Computed values

Zr₅Zn₄Ga [P4/mmm] was studied in r²SCAN, where its average DOS within approximately ±0.2 eV of the Fermi level equals 0.604 states/eV per atom.
Mg_Bi in Na₂YBiTe₄ [P2/m] (substituted fraction x = 1/4) was studied in r²SCAN, where its substitution energy equals -0.50 eV.